DFT results

According to rev-vdW-DF2, K2PtBr4 (P4/mmm) has a calculated band gap of 1.24 eV.
According to HSE06, Ca₂HfNF₅ (#44) has a calculated band gap of 4.46 eV.
At the r2SCAN level, RaAg₂Tl intermetallic (#63) shows a calculated band gap of 0.00 eV.
According to PBEsol, LiLaMg2 (P4/mmm) has a calculated band gap of 0.00 eV.